Simulation summary

1. CrMgRb₂F₆ in I4/mmm: r²SCAN+U conduction-band density-of-states effective mass 5.1 m0, conduction-band effective DOS at room temperature 2.9e+20 per cm³, gap to the next-higher conduction band in the same spin channel 2.60 eV, E_CBM(opposite spin) − E_CBM 1.22 eV, hole effective mass m_p* 26 m0, hole density-of-states effective mass 18 m0
2. NiPd12Au6 in R-3: DFT-r2SCAN average QTAIM charge of Ni 0.49 e, average QTAIM charge of Pd 0.01 e, average QTAIM charge of Au -0.10 e
3. RuBaO₄F in P1̄, Ru-99 Moessbauer spectrometry: DFT-r2SCAN EFG asymmetry (Ru) 0.19
4. Cs2CrCl5 in P4/mmm: r²SCAN+SOC μ_orb of Cr (spins ∥ c) -0.012 Bohr magnetons
5. Ba₂O in P4/nmm: r²SCAN+rVV10 magnetization M 0.00 μB/atom
6. Au₂CuSr in R3̄m: DFT-r2SCAN EFG tensor eigenvalue V_zz for Au 20.1 ×10²¹ V/m², EFG asymmetry (Au) 0.00, magnitude of the Au quadrupole coupling constant 266 MHz, highest ν_NQR(Au) 133 MHz
7. InPt₂IrBa₈ in P2/m: DFT-r2SCAN EFG tensor eigenvalue V_zz for Ir -4.56 ×10²¹ V/m², EFG asymmetry (Ir) 0.87, magnitude of the Ir quadrupole coupling constant 90.0 MHz, highest ν_NQR(Ir) 50.3 MHz, EFG tensor eigenvalue V_zz for Pt -6.94 ×10²¹ V/m², EFG asymmetry (Pt) 0.56
8. chromium tantalate in Cmmm: r²SCAN+SOC orbital magnetic moment of chromium with spins along [140] -0.031 Bohr magnetons
9. OsLa₄Br₄ in C2/c: r²SCAN+rVV10 EFG tensor eigenvalue V_zz for Os 11.2 ×10²¹ V/m², EFG asymmetry (Os) 0.19, magnitude of the Os quadrupole coupling constant 232 MHz, highest ν_NQR(Os) 117 MHz
10. glassy Zr–O (33.3 at.% Zr and 66.7 at.% O), Pt interstitial (Ptᵢ), mean over sites: DFT-r2SCAN (remark: the same calculation in HSE06 failed its lab check; a learned potential made the glass) transition level ε(2+/0) measured from the VBM 1.99 eV
11. TcTl₂I₂Cl₄ in C2/m: r²SCAN+SOC Tc orbital moment for magnetization along [−0.13 −0.23 1] 0.046 Bohr magnetons, Cl orbital moment for magnetization along [−0.13 −0.23 1] 0.002 Bohr magnetons, Tc orbital moment for magnetization along [−0.02 1 0.18] 0.044 Bohr magnetons, Cl orbital moment for magnetization along [−0.02 1 0.18] 0.002 Bohr magnetons
12. film of cobalt on AlGaN₂(0001): DFT-r2SCAN interfacial energy σ 2.25 J/m2
13. Zn₂Cu₂Ba₃As₄ in P3̄m1: GW (G₀W₀@HSE06) theoretical band-gap energy 0.65 eV
14. AuNiLa₂ in Pmc2₁, Au-197 Moessbauer spectrometry: DFT-r2SCAN Au quadrupole splitting -2.54 mm/s, EFG tensor eigenvalue V_zz for Au -22.2 ×10²¹ V/m², EFG asymmetry (Au) 0.72
15. NaSiBO₄ in P6₃: DFT-r2SCAN powder SHG coefficient 0.07 pm/V, max. d_SHG (all polarizations parallel) 0.08 pm/V, Miller δ 0.020 pm/V
16. AuPd₉Ta₂ in P4/mmm: DFT-r2SCAN EFG tensor eigenvalue V_zz for Au 4.19 ×10²¹ V/m², EFG asymmetry (Au) 0.00
17. Ca2Pt4Zn3Ga in P-4m2: DFT-r2SCAN magnitude of the Ga quadrupole coupling constant 0.312 MHz, highest ν_NQR(Ga) 0.156 MHz
18. VIrAgO₆ in P3̄1c, Ir-193 Moessbauer spectrometry: DFT-r2SCAN Ir quadrupole splitting 1.30 mm/s, EFG tensor eigenvalue V_zz for Ir 8.43 ×10²¹ V/m², EFG asymmetry (Ir) 0.04
19. AsTeSe₃ in P2₁/m, n-type carriers: HSE06+SOC thermopower at 600 K for a doping level of 1e+18 cm⁻³ 5 μV/K, thermopower at 600 K for a doping level of 1e+19 cm⁻³ 5 μV/K, thermopower at 600 K for a doping level of 1e+21 cm⁻³ 7 μV/K
20. CoY₂LaCa in P4/mmm: DFT-r2SCAN Ca 3d PDOS at E_F (states/eV/Ca atom) 0.63, La 5d PDOS at E_F (states/eV/La atom) 1.11, La 4f PDOS at E_F (states/eV/La atom) 0.13, Y 4d PDOS at E_F (states/eV/Y atom) 1.11, Co 3d PDOS at E_F (states/eV/Co atom) 0.34
21. Al₅W₂ in P4/mbm: DFT-r2SCAN average QTAIM charge of W -2.46 e, average QTAIM charge of Al 0.98 e
22. Cu3SnF8 in C222: DFT-HSE06 theoretical band-gap energy 0.20 eV
23. CaLu2 in Fd-3m: DFT-r2SCAN number of interstitial electrons per formula unit 0.03
24. Ce₂LaO₄I in P4/mmm: r²SCAN+U shifted to the HSE06 gap theoretical absorption onset energy minus bandgap 1.04 eV, E_onset (direct absorption, α = 10/μm) 5.97 eV, direct absorption coefficient at 589 nm 0.00 per μm, ideal solar cell efficiency for a 0.5 μm thick absorber with direct absorption only 5.7 %